Calculated properties

## Ca2ScPd3As4 (calcium scandium palladium arsenide) (space group No. 115)
r²SCAN results
density of states within about 0.4 eV of the Fermi level: 0.365 states/eV per atom

## Y8Sb3PTe4 (space group R-3m), neutral Y vacancy (next to 1 P, 2 Sb and 3 Te), 32-atom cell
r²SCAN results
density of states within about 0.4 eV of the Fermi level: 0.319 states/eV per atom

## HfTa3Nb2N6 (hafnium tantalum niobium nitride) (space group No. 156), neutral Nb vacancy (V_Nb) (site 2 of 2), simulation box of 48 atoms
r²SCAN+SOC results
density of states within about 0.4 eV of the Fermi level: 0.265 states/eV per atom

## AlB2-type ytterbium diboride, neutral Yb vacancy (V_Yb), simulation box of 54 atoms
r²SCAN results
remark: doubtful: the average over energy may be far from the value at the Fermi level itself, and can even change the other way
density of states within about 0.4 eV of the Fermi level: 3.022 states/eV per atom

## IrAl3 (space group P63/mmc), Li substituting for Ir, 12.5% Li
MS-B86bl results
density of states within about 0.4 eV of the Fermi level: 0.262 states/eV per atom

## Nb2RhS6 (niobium rhodium sulfide), free-standing 2D crystal
r²SCAN+SOC results
density of states within about 0.4 eV of the Fermi level: 0.308 states/eV per atom

## Sc5IrPt4 (space group P4/mmm)
GGA-PBEsol results
density of states within about 0.4 eV of the Fermi level: 0.620 states/eV per atom

## Pt-Au-Zn compound PtAu2Zn (space group No. 99), Al on the Zn site (Al_Zn), x_Al = 25%
BEEF-vdW results
density of states within about 0.4 eV of the Fermi level: 0.314 states/eV per atom